Computed values

* monoclinic C18H18O5 [C2, #5]: r2SCAN+rVV10 shifted to the HSE06 gap refractive index at long wavelengths 1.80, electronic permittivity 3.24, refractive index at 589 nm 1.87, birefringence at long wavelengths 0.103, birefringence at 589 nm 0.134, Abbe number 14
* PbMn2O6 [P-31m]: r2SCAN+U shifted to the HSE06 gap refractive index at long wavelengths 2.63, electronic permittivity 6.90, refractive index at 589 nm 2.89, birefringence at long wavelengths 0.123, birefringence at 589 nm 0.146, onset of direct absorption at 1 per μm 2.40 eV
* orthorhombic Rb2CePd3S6 [Fmmm, #69]: r2SCAN+rVV10 shifted to the HSE06 gap refractive index at long wavelengths 2.66, electronic permittivity 7.06, refractive index at 589 nm 3.53, birefringence at long wavelengths 0.270, birefringence at 589 nm 1.004, onset of direct absorption at 1 per μm 1.84 eV
* trigonal TlFeF6 [P-31c, #163]: r2SCAN+U shifted to the HSE06 gap refractive index at long wavelengths 1.62, electronic permittivity 2.64, refractive index at 589 nm 1.65, birefringence at long wavelengths 0.022, birefringence at 589 nm 0.025, Abbe number 32
* RbDyZnTe3 [Cmcm]: r2SCAN+rVV10 shifted to the HSE06 gap refractive index at long wavelengths 2.56, electronic permittivity 6.53, refractive index at 589 nm 2.85, birefringence at long wavelengths 0.169, birefringence at 589 nm 0.328, onset of direct absorption at 1 per μm 2.26 eV
* (H3O)CdCl3 [Pnma]: r2SCAN+rVV10 shifted to the HSE06 gap refractive index at long wavelengths 1.74, electronic permittivity 3.01, refractive index at 589 nm 1.76, birefringence at long wavelengths 0.033, birefringence at 589 nm 0.036, Abbe number 41
* CuU3O10 [P-1]: r2SCAN shifted to the HSE06 gap refractive index at long wavelengths 2.11, electronic permittivity 4.46, refractive index at 589 nm 2.18, birefringence at long wavelengths 0.119, birefringence at 589 nm 0.160, Abbe number 21
* Cs2RbMn2Br7 [I4/mmm]: r2SCAN+U+rVV10 shifted to the HSE06 gap refractive index at long wavelengths 1.81, electronic permittivity 3.28, refractive index at 589 nm 1.85, birefringence at long wavelengths 0.001, birefringence at 589 nm 0.002, Abbe number 28
* triclinic C30H24N10O2 [P-1, #2]: r2SCAN+rVV10 shifted to the HSE06 gap refractive index at long wavelengths 1.84, electronic permittivity 3.38, refractive index at 589 nm 1.90, birefringence at long wavelengths 0.405, birefringence at 589 nm 0.471, Abbe number 17
* orthorhombic beryllium silicon nitride: r2SCAN shifted to the HSE06 gap refractive index at long wavelengths 2.02, electronic permittivity 4.09, refractive index at 589 nm 2.05, birefringence at long wavelengths 0.033, birefringence at 589 nm 0.036, Abbe number 59
* orthorhombic C2H6AlCl3Te [Pbcm, #57]: r2SCAN+rVV10 shifted to the HSE06 gap refractive index at long wavelengths 1.74, electronic permittivity 3.04, refractive index at 589 nm 1.78, birefringence at long wavelengths 0.036, birefringence at 589 nm 0.035, Abbe number 35
* 1:2 ordered perovskite barium cobalt niobate: r2SCAN+U shifted to the HSE06 gap refractive index at long wavelengths 2.17, electronic permittivity 4.70, refractive index at 589 nm 2.23, birefringence at long wavelengths 0.019, birefringence at 589 nm 0.020, Abbe number 24
* monoclinic chromium niobate [C2/m, #12]: r2SCAN+U shifted to the HSE06 gap refractive index at long wavelengths 2.15, electronic permittivity 4.60, refractive index at 589 nm 2.21, birefringence at long wavelengths 0.139, birefringence at 589 nm 0.152, Abbe number 26
* monoclinic Ca6PN2Br3 [C2/m, #12]: r2SCAN shifted to the HSE06 gap refractive index at long wavelengths 2.17, electronic permittivity 4.73, refractive index at 589 nm 2.30, birefringence at long wavelengths 0.004, birefringence at 589 nm 0.024, Abbe number 11
* Rb2KAgCl4 [Cmcm]: r2SCAN+rVV10 shifted to the HSE06 gap refractive index at long wavelengths 1.62, electronic permittivity 2.61, refractive index at 589 nm 1.64, birefringence at long wavelengths 0.020, birefringence at 589 nm 0.024, Abbe number 40
* trigonal In4Sb2S9 [P-3c1, #165]: r2SCAN shifted to the HSE06 gap refractive index at long wavelengths 3.14, electronic permittivity 9.85, refractive index at 589 nm 3.67, birefringence at long wavelengths 0.006, birefringence at 589 nm 0.073, onset of direct absorption at 1 per μm 1.59 eV
* monoclinic potassium hexachlorotungstate(V) [C2/c, #15]: r2SCAN+U+rVV10 shifted to the HSE06 gap refractive index at long wavelengths 2.14, electronic permittivity 4.58, refractive index at 589 nm 2.49, birefringence at long wavelengths 0.076, birefringence at 589 nm 0.164, onset of direct absorption at 1 per μm 1.50 eV
* tetragonal Ta4Pt5Sn5 [I-4, #82]: r2SCAN shifted to the HSE06 gap refractive index at long wavelengths 4.07, electronic permittivity 16.5, refractive index at 589 nm 6.14, birefringence at long wavelengths 0.007, birefringence at 589 nm 0.500, onset of direct absorption at 1 per μm 1.92 eV
* trigonal RbAgPtBr6 [P312, #149]: r2SCAN+rVV10 shifted to the HSE06 gap refractive index at long wavelengths 2.04, electronic permittivity 4.14, refractive index at 589 nm 2.30, birefringence at long wavelengths 0.087, birefringence at 589 nm 0.272, onset of direct absorption at 1 per μm 2.19 eV
* Tl2CaThSe4 [P2/m]: r2SCAN+rVV10 shifted to the HSE06 gap refractive index at long wavelengths 2.67, electronic permittivity 7.12, refractive index at 589 nm 2.92, birefringence at long wavelengths 0.128, birefringence at 589 nm 0.174, onset of direct absorption at 1 per μm 2.86 eV
* orthorhombic Sr3PbBr8 [C222, #21]: r2SCAN+rVV10 shifted to the HSE06 gap refractive index at long wavelengths 1.79, electronic permittivity 3.19, refractive index at 589 nm 1.83, birefringence at long wavelengths 0.028, birefringence at 589 nm 0.031, Abbe number 25
* monoclinic MgNiP4O12 [C2/c, #15]: r2SCAN+U shifted to the HSE06 gap refractive index at long wavelengths 1.61, electronic permittivity 2.60, refractive index at 589 nm 1.62, birefringence at long wavelengths 0.025, birefringence at 589 nm 0.026, Abbe number 78
* monoclinic Li2Sc2HfS6 [C2/m, #12]: r2SCAN shifted to the HSE06 gap refractive index at long wavelengths 2.51, electronic permittivity 6.29, refractive index at 589 nm 2.70, birefringence at long wavelengths 0.221, birefringence at 589 nm 0.304, onset of direct absorption at 1 per μm 3.30 eV
* cubic ThFe4P12 [Im-3, #204]: r2SCAN shifted to the HSE06 gap refractive index at long wavelengths 4.18, electronic permittivity 17.5, refractive index at 589 nm 5.39, onset of direct absorption at 1 per μm 2.08 eV, calculated onset above band gap 1.00 eV, onset of direct absorption at 10 per μm 2.25 eV